{"compound": "gaseous Cu(nacnac)(SMe2)⁻", "system": "doublet, in loosely held pieces, anion of: (dimethyl sulfide)(N,N'-dimethyl-2,4-pentanediiminato)copper", "method": "ωB97X-D3(BJ)", "remark": "the ion is at best metastable", "Hirshfeld charge on the Cu atom [e]": -0.22, "Hirshfeld spin population on the Cu atom": 0.74}
{"compound": "gaseous Cu(nacnac)(NCMe)", "system": "name: (acetonitrile)(N,N'-dimethyl-2,4-pentanediiminato)copper", "method": "ωB97X-D3(BJ)", "Hirshfeld charge on the Cu atom [e]": 0.44, "Hirshfeld charge on the N,N'-dimethyl-2,4-pentanediiminato ligand [e]": -0.34, "Hirshfeld charge on the acetonitrile ligand [e]": -0.10}